Calculated properties

orthorhombic potassium gadolinium copper sulfide KGd2CuS4 [Cmcm, no. 63] was studied in r2SCAN, where its theoretical least direct gap equals 1.29 eV. monoclinic Li3Ni2SbO6 [C2/m, no. 12] was studied in r2SCAN+U, where its theoretical least direct gap equals 3.76 eV and its theoretical band gap with spin-orbit coupling equals 3.69 eV.